[r²SCAN+rVV10] α-cristobalite SiO2(101) with a single-silanol density of 4.9 nm⁻², band of the O-H stretch of OH bonded to Sn (one mode per cell) at the reacting site after the step Sn-O-H* + HfCl4 → Sn-O-HfCl3* + HCl (earlier: SnCl4 binds at O-H and loses Cl as HCl, then H2O replaces the grafted group's Cl with OH, releasing HCl (three times)), lateral cell size 1.6 nm² (remark: not checked against measurements; the product may have lower forms): out-of-plane IR intensity per cell = 4.7 km/mol